Si2 Ti1 (Fddd), Cd dissolved, chemical potentials bounded by the elemental phases or spontaneous vacancy formation, competing compounds not considered
functional: PBEsol on r2SCAN geometries
remark: not checked against measurements
equilibrium interstitial diffusion activation energy Q in the Ti-rich limit, measured from its lowest-energy site: 3.93 eV
equilibrium interstitial diffusion activation energy Q in the Si-rich limit, measured from its lowest-energy site: 3.31 eV

I-substituted In2O3 (Ia-3, 4.17% of the O sublattice, dopant concentration 1.9×10²¹ cm⁻³), regularly spaced neutral dopants, constrained to the pristine r2SCAN cell, no SO coupling
functional: LAK on r2SCAN geometries
remark: the same calculation in HSE06 missed its lab check
Burstein–Moss shift of the undoped host at the same electron concentration in the rigid-band approximation: 1.680 eV
rigid-band conductivity effective mass of the pure host at the same free-electron density: 0.463 m₀
unscreened free-carrier plasma energy from rigid filling of the undoped host's conduction bands to the same electron concentration: 2.39 eV

4H-SiC (P6_3mc), Si on the C site next to vanadium at the Si position, 4H polytype, charge +2, spin 1/2, on the hexagonal site of C and the hexagonal site of Si, about Cs symmetry, nucleus: Si with 4 C at 1.88 to 1.90 Å, 3.59 Å from the atom with the most spin, mean of 2 alike
functional: HSE06
remark: rough, as it's sensitive to the k-mesh; the isotropic part lacks core polarization
²⁹Si HFC Axx (principal value of smallest magnitude): -7.62 MHz
²⁹Si principal hyperfine coupling constant (intermediate in magnitude): -8.00 MHz
²⁹Si HF tensor principal value Aii (largest in magnitude): -10.2 MHz

clean rutile SnO2(110) slab, ordered monolayer of the phosphonic acid C2H7O3P (R-PO(OH)2 → RPO3H* + H*, R = ethyl, H* on a surface anion), areal density 4.66 nm⁻², 2-molecule supercell
functional: optB88-vdW on rev-vdW-DF2 geometries
remark: this kind of calculation missed its lab check; sensitive to the slab's thickness; such changes were mostly too negative; not every molecule is bonded to the surface
work function change upon coating (vacuum level shift, no band bending): -2.02 eV

hexagonal La2O3 (P-3m1), F on O's site, on the O site with 6 La neighbours at a mean 2.73 Å, net spin 1 μB at charge 0 and 0 μB at charge -1, in a metastable form at charge -1
functional: DD-r2SCAN
configuration-coordinate difference ΔQ between the q = 0 and q = -1 equilibrium geometries: 2.34 amu^½ Å
largest atomic displacement between the 0 and -1 charge states: 0.08 Å

Mn-doped In2O3 (Ia-3, 9.5×10²⁰ cm⁻³, 3.12% of In sites substituted), charge-neutral periodic doping, site bonded to 6 oxygen atoms, cell fixed to the undoped r2SCAN lattice, dopant site symmetry 2, no spin-orbit interaction
functional: TASK on r2SCAN geometries
remark: not checked against measurements; another form is close in energy, and other methods may prefer it
scattering potential of the dopant for conduction electrons (product of cell volume and r.m.s. matrix element, wave vector change 0.62 Å⁻¹, 1.21 eV from the band edge): 51 eV Å³

P63mc phase of GaN incorporating 2.7×10²¹ Sc atoms per cm³ in place of 6.25% of its Ga atoms, regularly spaced neutral dopants, constrained to the pristine r2SCAN cell, no SO coupling
functional: TASK on r2SCAN geometries
remark: not checked against measurements
ratio of free-carrier concentration in the host bands to dopant concentration: 0.00

MoO2Cl2 adsorbed on the bare (110) facet of Nb, associative (non-dissociative) adsorption at 0.81 nm⁻²
functional: r2SCAN+rVV10
remark: partly dissociated, with a bond stretched by over 18%
d_min(Cl_ads-Nb_surf): 2.65 Å
d_min(Mo_ads-Nb_surf): 2.46 Å
d_min(O_ads-Nb_surf): 2.14 Å
largest Mo-O bond length change upon adsorption: 0.437 Å
largest Mo-Cl bond length change upon adsorption: 0.325 Å

HfO2 (Pca21), Zr on Hf's site next to Zr on Hf's site, charge -1, spin 1/2, about C1 symmetry, nucleus: Zr with 7 O at 2.08 to 2.40 Å, part of the defect, 3.23 Å from the atom with the most spin
functional: HSE06
remark: hardly checked against measurements for such a metal; much of the isotropic part may be the PAW potential's error; the isotropic part is numerically unsure by about 3 MHz; the electron may be partly the host's own; the orbital term is left out, and may be large; the isotropic part lacks core polarization
isotropic hyperfine parameter a for zirconium-91: 45.6 MHz

bare AlN(10-10), neutral Sb atom on N's site, slab model with a 1.23 nm² lateral cell
functional: RPBE//r2SCAN+rVV10
remark: r2SCAN+rVV10 missed its lab check; includes a rearrangement of the surface
ΔE_seg from layer 6 to the surface layer, negative when the atom prefers the surface layer: -6.89 eV
subsurface segregation energy from layer 6 to layer 2, negative if favored: -5.36 eV
6th-to-3rd-layer segregation energy, negative when segregation is favoured: -1.02 eV
E_seg(6→4), negative = favourable: -0.28 eV

EtSH adsorbed on GaN(0001), with three Cl for every four top Ga atoms, associative (non-dissociative) adsorption at 0.95 nm⁻²
functional: HSE06-D3//r2SCAN+rVV10
remark: not checked against measurements; the slab has an unscreened polarization field
adsorption energy (negative if bound): -0.34 eV

the gas-phase ligand exchange Ni(CH2CHCH2)2 + SiCl(CH3)3 → Ni(CH2CHCH2)Cl + Si(CH2CHCH2)(CH3)3
functional: r2SCAN-D4//ωB97X-D3(BJ)
remark: not checked against measurements
enthalpy of reaction at 298 K: 100.0 kJ mol⁻¹

reactant complex (RC) of the protolysis VCl4(g) + N2H4(g) → V(NH2NH)Cl3(g) + HCl(g), doublet state
functional: PW6B95-D3(BJ)//ωB97X-D3(BJ)
remark: not checked against measurements
H − H(separated reactants) at 298 K: -81.1 kJ mol⁻¹

amorphous Ga-Zn-O with Ga:Zn = 1:1, O atom (bonded to 2 Ga and 1 Zn at 1.83 to 1.97 Å), quenched sample no. 7, free of defects
functional: r2SCAN with semicore states
remark: such values missed their lab check; a learned potential made the glass
C_Q(¹⁷O): 5.78 MHz

(0001) face of α-quartz (SiO2), originally adsorbate-free and capped by Si-O-Si bridges, with 7.0 × 10¹⁴ O atoms/cm² each replaced by 2 Cl, reaction O(surface) + Cl2(g) → 2 Cl(surface) + 1/2 O2(g), periodic surface cell, 1.44 nm² in area
functional: rev-vdW-DF2//r2SCAN+rVV10
remark: not checked against measurements; a rebuilt layer, which a real surface needn't reach
mean ΔE_rxn from zero up to this coverage: 0.60 eV

a bilayer of GaSe-type In2SeTe (Se-In-In-Te from the bottom) sliding from AbbA BaaB to AbbA CbbC stacking, sites lettered from the bottom, anions in capitals
functional: LDA
remark: not checked against measurements
peak interlayer shear stress (out of AbbA CbbC stacking): 478 MPa

Ga vacancy near the interface of SiO2 on the polar faces of Al0.25Ga0.75N, interface 1, metal-polar (0001) surface of Al0.25Ga0.75N adjoining SiO2: site 3.2 Å within Al0.25Ga0.75N, bonded to 4 N
functional: HISS
remark: one site in one model; a broken-symmetry spin state; the same calculation in HSE06 missed its lab check
ε(+1/0) − E_VBM, Al0.25Ga0.75N: 1.45 eV

As2 Se3 (C2/m), Pd at the As position, at the 4i position with 3 Se nearest neighbours at 2.47 Å on average
functional: DD-RSH-CAM
remark: this method missed its lab check on levels
ZPL for capture of a valence-band hole (initial charge state -2): 0.48 eV
lattice relaxation energy for hole capture by the -2 charge state: 0.90 eV

gaseous Zr(SiCl3)Cl3, name: trichloro(trichlorosilyl)zirconium
functional: binary-encounter-Bethe (BEB) theory on G0W0 levels//ωB97X-D3(BJ)
remark: not checked against measurements
electron-impact total ionization cross section (TICS) at 70 eV: 27.1 Å²
electron-impact total ionization cross section (TICS) at 100 eV: 25.8 Å²
electron-impact total ionization cross section (TICS) at 200 eV: 19.9 Å²
electron-impact total ionization cross section (TICS) at 500 eV: 11.3 Å²
electron-impact total ionization cross section (TICS) at 1000 eV: 6.78 Å²

lead-doped SiGe (F-43m) with a dopant concentration of 3.7×10²⁰ atoms/cm³ (1.56% of the germanium replaced), chemically ordered alloy, periodic neutral impurities, r2SCAN lattice of the undoped host, spin-orbit coupling neglected
functional: r²SCAN
remark: not checked against measurements
scattering potential of the dopant for conduction electrons (product of cell volume and r.m.s. matrix element, wave vector change 0.57 Å⁻¹, 0.04 eV from the band edge): 2 eV Å³

m-ZrO2, Sr at the Zr position next to a F interstitial defect, charge -3, atom: Sr with 7 O at 2.32 to 2.52 Å and 1 F at 2.49 Å, part of the defect
functional: r²SCAN
ground-state partial charge on strontium from Bader analysis: 1.59 e

α-Ge, C at a substitutional site next to P at a substitutional site, total spin moment of 0 μB in the +1 charge state and 1 μB in the 0 charge state
functional: HSE06
remark: a lower electronic state was found; the pair isn't bound at some charges; the carrier changes its orbital on the way; one vibration describes it poorly; such barriers missed their lab check, and real ones can be far lower
classical hole capture barrier at charge 0 from the configuration coordinate diagram: 0.14 eV

nitrogen dangling bond with three Ga neighbours plus an added F atom, near the interface of an Al2O3 on GaN(0001) stack, 1.2 Å deep in GaN, interface 2, N-face (000-1) GaN/Al2O3
functional: HISS
remark: one site in one model; the site was built around H, so may be tight; a lower structure may be missing; not checked against measurements
binding energy of F relative to a free F atom (positive if bound), charge state 0 before and after binding: 2.58 eV
binding energy relative to an isolated F atom (positive if bound) with the Fermi level at the valence band maximum of GaN: 2.58 eV

diamond cubic Si (Fd-3m), Zn at a substitutional site next to a F interstitial defect, total spin moment of 1 μB in the 0 charge state and 0 μB in the -1 charge state
functional: HSE06
remark: such energies were too low in their lab check
Eem^vert (e⁻ capture, initial q = 0): 0.50 eV
vertical absorption energy for exciting an electron from the defect at charge -1 to the conduction band: 0.85 eV
vertical luminescence energy for valence-band hole capture, initial defect charge -1: 0.29 eV
E_abs for hole photoemission to the valence band from q = 0 (vertical): 0.64 eV